Q: What does rSCAN give for Hg2Be3Se3Te2 in Cm?
A: The enthalpy of formation is -0.46 eV atom⁻¹.

Q: What does TASK give for neutral helium at an interstitial site (He_i) in YPdAs in P4/nmm (supercell size: 24 atoms)?
A: The near-Fermi-level density of states (DOS, window half-width ≈ 0.4 eV) is 0.067 states/eV per atom.

Task: estimate the DFT-LDA result for sulfur at the oxygen position (S_O) (site 2 of 3) in Mn4SnO8 in C2/m (1/16 substitution) (remark: not the ground state).
Answer: total spin magnetic moment of the cell 32 μB and maximum local spin moment 3.902 μB

Q: What does DFT-LDA give for the (110) surface of MnNi2Al3 in P4/mmm (7.9 Å film)?
A: The near-Fermi-level density of states (DOS, window half-width ≈ 0.2 eV) is 0.449 states/eV per atom, the DOS spin polarization near EF is -10.78 % and the maximum local spin moment is 3.346 μB.

Q: What does DFT (PBEsol) give for tin at the germanium position (Sn_Ge) in GeSi11 in C222 (1/4 substitution)?
A: The substitutional energy is 0.49 eV.

Q: What does PET-OMat-S (machine-learned potential) give for cobalt phosphosulfide in Pmn21?
A: The minimum optical phonon frequency ω_min at the Γ point (imaginary modes negative) is 189.9 cm^-1.

Task: estimate the r²SCAN+D3(BJ) result for a nanosheet of Cd2SnBr6 in C2/m (2-layer slab).
Answer: cleaving energy 0.19 J/m^2

Q: What does r²SCAN+D3(BJ)-ATM give for Ca substituting for Sr in double perovskite Sr2AlTaO6 in Fm-3m (1 in 8)?
A: The substitutional energy is 0.34 eV.